First-principles data

With LAK on r2SCAN geometries, we obtain for an O atom (bonded to 2 In, 1 Ga and 1 Zn at 1.89 to 2.18 Å) in amorphous InGaZnO4 (cooled at 270 K/ps) (defect-free, quenched sample 2) (remark: such values missed their lab check; a learned potential made the glass) a C_Q (e²qQ/h) of ¹⁷O of 2.30 MHz.